Formula  Symmetry  Theory  ΔEf [eV/atom]
Li3TaS4  I-42m  HSE06  -1.30